Simulation summary

According to PBEsol, a CoMoNbTi(100) slab (Imm2, #44) (9.6 Å thick) has an E_surf of 2.75 J/m^2.
At the r2SCAN level, a Gd2S3-type yttria(001) slab (Pnma, #62) (6.4 Å thick) shows an E_surf of 1.55 J/m^2. Experimentally, Y2O3 (cubic, Ia-3) has a mean surface energy of 1.66 J/m² (surface enthalpy).